Calculated properties

Calculations on Cr on Ti's site in rutile TiO2 [P42/mnm] (charge -1, spin 3/2, about D2h symmetry, nucleus: Ti with 6 O at 1.93 to 2.02 Å, 3.54 Å from the atom with the most spin, mean of 4 alike) with PBEsol on HSE06 geometries yield a Voronoi spin population of the atom of 0.022 electrons. Calculations on an In atom (bonded to 5 O; 3.22 Å from the defect) at interstitial H (charge +1; as a hydroxyl; nearest metals Ga at 2.3 Å, Zn at 2.5 Å, Ga at 2.7 Å, In at 2.7 Å and Ga at 3.0 Å) in amorphous In-Ga-Zn-O (In:Ga:Zn = 3:2:1) with r²SCAN (remark: not checked against measurements; a learned potential made the glass; without the cell's charged background, about 0.2 eV higher per unit of positive charge; with the core hole its sign may differ) yield an initial-state In 1s binding energy relative to the average for indium in the defect-free film of 0.02 eV and an initial-state indium 1s core-electron binding energy minus that of the same atom without the defect of 0.18 eV. Calculations on a Zn atom (bonded to 4 O; 2.98 Å from the defect) (the higher in coupling of 2 such) at interstitial H (charge -1; as H on metal; nearest metals In at 1.8 Å, Zn at 1.9 Å, Zn at 2.5 Å, Zn at 3.0 Å and Zn at 3.0 Å) in amorphous In-Ga-Zn-O (In:Ga:Zn = 1:3:6) with HSE06 on r²SCAN geometries (remark: such values missed their lab check; a learned potential made the glass; usually not the lowest form at this charge) yield a ⁶⁷Zn C_Q of 11.9 MHz. With r²SCAN, we obtain for an O atom (bonded to 3 Ga; 3.95 Å from the defect) at interstitial H (charge -1; as H on metal; nearest metals In at 1.8 Å, Ga at 1.9 Å, Ga at 2.6 Å, In at 2.7 Å and Ga at 3.2 Å) in non-crystalline In-Ga oxide of metal composition In:Ga = 1:2 (remark: not checked against measurements; a learned potential made the glass; usually not the lowest form at this charge; without the cell's charged background, about 0.2 eV higher per unit of positive charge; with the core hole its sign may differ) an initial-state O 1s binding energy relative to the average for oxygen in the defect-free film of 0.21 eV and an initial-state oxygen 1s core-electron binding energy minus that of the same atom without the defect of -0.13 eV. With r²SCAN, we obtain for rhodium at the nitrogen position in titanium nitride [Fm-3m] a Rh Bader charge of -1.27 e, a local magnetic moment on Rh of 0 Bohr magnetons, a trace of the relaxation volume tensor of 13.6 Å3 and a shortest Rh-Ti interatomic distance of 2.32 Å. With r²SCAN, we obtain for Y at the coincidence interface of Cu(111) with Ta-terminated trigonal Ta2N(0001) (most stable site, one solute atom per 0.72 nm², matched at 13:9 surface cells, rotated by 13.9°, Ta2N strained by -1.2% and -1.2%) (remark: an idealized interface, with no sites tried inside the Ta2N) a shortest Y-Cu distance from the solute of 2.57 Å, a net atomic charge of the Y solute (Bader) of 1.54 e, a local magnetic moment of the Y solute from Hirshfeld analysis of 0.00 Bohr magnetons and an Y solute Voronoi volume of 14.1 Å3. With r²SCAN+rVV10, we obtain for a lone Au adatom on stepped Pd(111) at the B step (triangular microfacet) (remark: this method missed its lab check on barriers; the slab's magnetism may be an artefact) a terrace hopping barrier, upper terrace of 0.118 eV, a diffusion barrier for hopping along the lower step edge of 0.501 eV, an E_hop for descent over the step (from the upper edge) of 0.509 eV, an E_ES (hopping), descent saddle relative to terrace saddle of 0.382 eV, an activation energy for step descent via the exchange mechanism, starting at the upper edge of 0.355 eV and an Ehrlich–Schwoebel barrier for exchange (step-descent saddle energy minus terrace saddle energy) of 0.229 eV. With rev-vdW-DF2, we obtain for Al(C₂H₅)₃* on Al-terminated NiAl(100) (remark: this method missed its lab check on binding energies; some starts fell apart, so it may be short-lived) a harmonic free energy of adsorption at 10 Pa and 200 °C of -0.09 eV, a harmonic free energy of adsorption at 10 Pa and 300 °C of 0.20 eV and a harmonic free energy of adsorption at 10 Pa and 400 °C of 0.49 eV. Calculations on one impact of a neutral 25 eV Ar atom on α-cristobalite SiO2(101) with 4.9 F per nm² (incident along the normal, aimed at a point 0.1 Å from the highest Si atom, on a line that passes 0.72 Å from F 1.3 Å above the top and 0.10 Å from Si 0.1 Å below the top, slab at 0 K) with RPBE molecular dynamics (remark: not checked against measurements; one trajectory, not a mean) yield an Ar projectile depth at deepest penetration (from the topmost host atom, positive downward) of -1.27 Å and a max. target-atom recoil energy of 11.97 eV. Calculations on the 18 O atoms (those within 4 Å of the defect) at an O vacancy with one H 3.7 Å away (charge -1; as H on metal; the missing O was bonded to 2 In and 2 Zn; the metals nearest to the vacant site are Zn at 1.8 Å, In at 2.0 Å, Zn at 2.3 Å, In at 2.7 Å and In at 3.4 Å) in amorphous In-Ga-Zn-O (In:Ga:Zn = 5:1:6) with r²SCAN (remark: not checked against measurements; a learned potential made the glass; it may ionize in a larger cell; metals trap two of the electrons, and in HSE06 such forms are almost never as stable as charge +1; without the cell's charged background, about 0.2 eV higher per unit of positive charge) yield an average defect-induced change in the initial-state O 1s binding energy of the same atoms of -0.14 eV. With PBEsol ΔSCF on r²SCAN+rVV10 geometries, we obtain for a Ge atom (in Cl2Ge; bonded to 2 Cl, and to Ge of the surface) of reacted GeCl4 (split into Cl2Ge (on Ge) and 2 × Cl (on Ge)) on bare (100)-oriented germanium surface with asymmetric dimers in a primitive (2×2) pattern (coverage 0.78 per nm²) (remark: not checked against measurements; a 3p hole stands in for the 3d one; other products may be lower; less sure, as electrons probably drifted into a level that the hole pulls down) a shift in Ge 3d5/2 core ionisation energy relative to germanium attached to 4 Cl in GeCl₄ gas of -4.04 eV. Calculations on an H atom (of a hydroxyl; nearest O at 1.011 and 1.63 Å; its O has Zn at 1.95 Å (which has 4 O), Zn at 2.07 Å (4 O), Zn at 2.17 Å (4 O)) at interstitial H (charge +1; as a hydroxyl; nearest metals Zn at 2.3 Å, Zn at 2.4 Å, Zn at 2.8 Å, Zn at 2.8 Å and Zn at 2.8 Å) in non-crystalline In-Zn oxide of metal composition In:Zn = 1:5 with HSE06 on r²SCAN geometries (remark: such values missed their lab check, which had only other elements; a learned potential made the glass) yield a quadrupolar coupling C_Q(²H) of 0.169 MHz and an electric-field-gradient (EFG) asymmetry η of 0.10.